Within r2SCAN+U, NiTeO3 (#62) is found to have a Λ50 (r2SCAN+U phonon BTE, 300 K) of 27.8 nm, a 4-phonon to total scattering rate ratio τ_4ph⁻¹/τ_tot⁻¹ for heat-carrying modes (phonon BTE, r2SCAN+U, 300 K) of 4.7 % and a relative increase in r²SCAN+U κph at T = 300 K with isotope scattering switched off of 1.1 %.

Within r2SCAN+U, Cu3ZnV4O14 (#1) is found to have a Λ50 (r2SCAN+U phonon BTE, 300 K) of 3.8 nm and a 4-phonon to total scattering rate ratio τ_4ph⁻¹/τ_tot⁻¹ for heat-carrying modes (phonon BTE, r2SCAN+U, 300 K) of 32.7 %.

murdochite-type Ni6MnO8 was studied in r2SCAN+U, where its Λ50 (r2SCAN+U phonon BTE, 300 K) equals 121.8 nm, its 4-phonon to total scattering rate ratio τ_4ph⁻¹/τ_tot⁻¹ for heat-carrying modes (phonon BTE, r2SCAN+U, 300 K) equals 5.0 % and its relative increase in r²SCAN+U κph at T = 300 K with isotope scattering switched off equals 1.8 %.

Within r2SCAN+U, BaCrTeO6 (#5) is found to have a Λ50 (r2SCAN+U phonon BTE, 300 K) of 17.7 nm, a 4-phonon to total scattering rate ratio τ_4ph⁻¹/τ_tot⁻¹ for heat-carrying modes (phonon BTE, r2SCAN+U, 300 K) of 5.1 % and a relative increase in r²SCAN+U κph at T = 300 K with isotope scattering switched off of 0.4 %.

Ni2FeTi3(PO4)6 (R3) was studied in r2SCAN+U, where its Λ50 (r2SCAN+U phonon BTE, 300 K) equals 41.9 nm and its 4-phonon to total scattering rate ratio τ_4ph⁻¹/τ_tot⁻¹ for heat-carrying modes (phonon BTE, r2SCAN+U, 300 K) equals 11.2 %.

Mn3(BO3)2 (#58) was studied in r2SCAN+U, where its Λ50 (r2SCAN+U phonon BTE, 300 K) equals 19.9 nm and its 4-phonon to total scattering rate ratio τ_4ph⁻¹/τ_tot⁻¹ for heat-carrying modes (phonon BTE, r2SCAN+U, 300 K) equals 6.1 %.

LaNiO2(O2) (#2) was studied in r2SCAN+U, where its Λ50 (r2SCAN+U phonon BTE, 300 K) equals 19.6 nm and its 4-phonon to total scattering rate ratio τ_4ph⁻¹/τ_tot⁻¹ for heat-carrying modes (phonon BTE, r2SCAN+U, 300 K) equals 7.3 %.

Cu11Ta6O26 (P-1) was studied in r2SCAN+U, where its Λ50 (r2SCAN+U phonon BTE, 300 K) equals 37.0 nm and its 4-phonon to total scattering rate ratio τ_4ph⁻¹/τ_tot⁻¹ for heat-carrying modes (phonon BTE, r2SCAN+U, 300 K) equals 5.0 %.

BeCr2O4 (Pnma) was studied in r2SCAN+U, where its Λ50 (r2SCAN+U phonon BTE, 300 K) equals 139.7 nm and its 4-phonon to total scattering rate ratio τ_4ph⁻¹/τ_tot⁻¹ for heat-carrying modes (phonon BTE, r2SCAN+U, 300 K) equals 1.5 %.

Within r2SCAN+U, rock-salt MnO (Fm-3m) is found to have a Λ50 (r2SCAN+U phonon BTE, 300 K) of 60.2 nm and a 4-phonon to total scattering rate ratio τ_4ph⁻¹/τ_tot⁻¹ for heat-carrying modes (phonon BTE, r2SCAN+U, 300 K) of 18.0 %.

Within r2SCAN+U, HfVO4 (#12) is found to have a Λ50 (r2SCAN+U phonon BTE, 300 K) of 54.6 nm and a 4-phonon to total scattering rate ratio τ_4ph⁻¹/τ_tot⁻¹ for heat-carrying modes (phonon BTE, r2SCAN+U, 300 K) of 8.0 %.

Cu2NiSiO5 (#12) was studied in r2SCAN+U, where its Λ50 (r2SCAN+U phonon BTE, 300 K) equals 72.7 nm and its 4-phonon to total scattering rate ratio τ_4ph⁻¹/τ_tot⁻¹ for heat-carrying modes (phonon BTE, r2SCAN+U, 300 K) equals 10.3 %.

CrSbO4 (#65) was studied in r2SCAN+U, where its Λ50 (r2SCAN+U phonon BTE, 300 K) equals 93.8 nm and its 4-phonon to total scattering rate ratio τ_4ph⁻¹/τ_tot⁻¹ for heat-carrying modes (phonon BTE, r2SCAN+U, 300 K) equals 3.5 %.

ordered Ba0.5Ca0.5CuO2 (#123) was studied in r2SCAN+U, where its Λ50 (r2SCAN+U phonon BTE, 300 K) equals 9.2 nm, its 4-phonon to total scattering rate ratio τ_4ph⁻¹/τ_tot⁻¹ for heat-carrying modes (phonon BTE, r2SCAN+U, 300 K) equals 8.8 % and its ratio of polycrystalline (50 nm grains) to single-crystal lattice thermal conductivity at 300 K in r2SCAN+U equals 69.6 %.

NiTi2O5 (C2/c) was studied in r2SCAN+U, where its Λ50 (r2SCAN+U phonon BTE, 300 K) equals 39.2 nm and its 4-phonon to total scattering rate ratio τ_4ph⁻¹/τ_tot⁻¹ for heat-carrying modes (phonon BTE, r2SCAN+U, 300 K) equals 5.1 %.

RaMn2O(AsO4)2 (#5) was studied in r2SCAN+U, where its Λ50 (r2SCAN+U phonon BTE, 300 K) equals 24.0 nm and its 4-phonon to total scattering rate ratio τ_4ph⁻¹/τ_tot⁻¹ for heat-carrying modes (phonon BTE, r2SCAN+U, 300 K) equals 7.3 %.

MgMo2O4 (#227) was studied in r2SCAN+U, where its Λ50 (r2SCAN+U phonon BTE, 300 K) equals 166.7 nm, its 4-phonon to total scattering rate ratio τ_4ph⁻¹/τ_tot⁻¹ for heat-carrying modes (phonon BTE, r2SCAN+U, 300 K) equals 19.5 % and its relative increase in r²SCAN+U κph at T = 300 K with isotope scattering switched off equals 8.15 %.

CuCr2O4 (I41/amd) was studied in r2SCAN+U, where its Λ50 (r2SCAN+U phonon BTE, 300 K) equals 18.1 nm and its 4-phonon to total scattering rate ratio τ_4ph⁻¹/τ_tot⁻¹ for heat-carrying modes (phonon BTE, r2SCAN+U, 300 K) equals 16.1 %.

orthorhombic FeGaO3 (#33) was studied in r2SCAN+U, where its Λ50 (r2SCAN+U phonon BTE, 300 K) equals 34.1 nm and its 4-phonon to total scattering rate ratio τ_4ph⁻¹/τ_tot⁻¹ for heat-carrying modes (phonon BTE, r2SCAN+U, 300 K) equals 9.2 %.

Ni4O(PO4)2 (#14) was studied in r2SCAN+U, where its Λ50 (r2SCAN+U phonon BTE, 300 K) equals 32.3 nm and its 4-phonon to total scattering rate ratio τ_4ph⁻¹/τ_tot⁻¹ for heat-carrying modes (phonon BTE, r2SCAN+U, 300 K) equals 7.2 %.

FeTiSbO6 (#102) was studied in r2SCAN+U, where its Λ50 (r2SCAN+U phonon BTE, 300 K) equals 51.9 nm and its 4-phonon to total scattering rate ratio τ_4ph⁻¹/τ_tot⁻¹ for heat-carrying modes (phonon BTE, r2SCAN+U, 300 K) equals 3.8 %.

Within r2SCAN+U, MnV(P2O7)2 (#1) is found to have a Λ50 (r2SCAN+U phonon BTE, 300 K) of 14.7 nm and a 4-phonon to total scattering rate ratio τ_4ph⁻¹/τ_tot⁻¹ for heat-carrying modes (phonon BTE, r2SCAN+U, 300 K) of 21.4 %.

Within r2SCAN+U, Rb2Cu9CdV6O26 (Pm) is found to have a Λ50 (r2SCAN+U phonon BTE, 300 K) of 5.1 nm and a 4-phonon to total scattering rate ratio τ_4ph⁻¹/τ_tot⁻¹ for heat-carrying modes (phonon BTE, r2SCAN+U, 300 K) of 26.3 %.

Within r2SCAN+U, Sr6YMn(BO3)6 (#2) is found to have a Λ50 (r2SCAN+U phonon BTE, 300 K) of 22.0 nm and a 4-phonon to total scattering rate ratio τ_4ph⁻¹/τ_tot⁻¹ for heat-carrying modes (phonon BTE, r2SCAN+U, 300 K) of 8.4 %.

Within r2SCAN+U, mullite-type Bi2Fe4O9 is found to have a Λ50 (r2SCAN+U phonon BTE, 300 K) of 67.3 nm and a 4-phonon to total scattering rate ratio τ_4ph⁻¹/τ_tot⁻¹ for heat-carrying modes (phonon BTE, r2SCAN+U, 300 K) of 13.2 %.

Sr2Co(SO3)3 (#2) was studied in r2SCAN+U, where its Λ50 (r2SCAN+U phonon BTE, 300 K) equals 15.0 nm and its 4-phonon to total scattering rate ratio τ_4ph⁻¹/τ_tot⁻¹ for heat-carrying modes (phonon BTE, r2SCAN+U, 300 K) equals 17.4 %.

Ca2TaMoO6 (P21/m) was studied in r2SCAN+U, where its Λ50 (r2SCAN+U phonon BTE, 300 K) equals 28.9 nm, its 4-phonon to total scattering rate ratio τ_4ph⁻¹/τ_tot⁻¹ for heat-carrying modes (phonon BTE, r2SCAN+U, 300 K) equals 8.0 % and its ratio of polycrystalline (50 nm grains) to single-crystal lattice thermal conductivity at 300 K in r2SCAN+U equals 63.7 %.

Within r2SCAN+U, Ti2V4O9 (P-3c1) is found to have a Λ50 (r2SCAN+U phonon BTE, 300 K) of 69.8 nm, a 4-phonon to total scattering rate ratio τ_4ph⁻¹/τ_tot⁻¹ for heat-carrying modes (phonon BTE, r2SCAN+U, 300 K) of 3.0 % and a ratio of polycrystalline (50 nm grains) to single-crystal lattice thermal conductivity at 300 K in r2SCAN+U of 45.6 %.

FeVMoO7 (#2) was studied in r2SCAN+U, where its Λ50 (r2SCAN+U phonon BTE, 300 K) equals 1.8 nm and its 4-phonon to total scattering rate ratio τ_4ph⁻¹/τ_tot⁻¹ for heat-carrying modes (phonon BTE, r2SCAN+U, 300 K) equals 36.0 %.

Within r2SCAN+U, MgV4O10 (#2) is found to have a Λ50 (r2SCAN+U phonon BTE, 300 K) of 48.3 nm and a 4-phonon to total scattering rate ratio τ_4ph⁻¹/τ_tot⁻¹ for heat-carrying modes (phonon BTE, r2SCAN+U, 300 K) of 4.7 %.

Within r2SCAN+U, Mg2Mn3O8 (#186) is found to have a Λ50 (r2SCAN+U phonon BTE, 300 K) of 73.6 nm and a 4-phonon to total scattering rate ratio τ_4ph⁻¹/τ_tot⁻¹ for heat-carrying modes (phonon BTE, r2SCAN+U, 300 K) of 2.0 %.

Within r2SCAN+U, AuCrO4 (#2) is found to have a Λ50 (r2SCAN+U phonon BTE, 300 K) of 62.4 nm, a 4-phonon to total scattering rate ratio τ_4ph⁻¹/τ_tot⁻¹ for heat-carrying modes (phonon BTE, r2SCAN+U, 300 K) of 4.2 % and a ratio of polycrystalline (50 nm grains) to single-crystal lattice thermal conductivity at 300 K in r2SCAN+U of 45.7 %.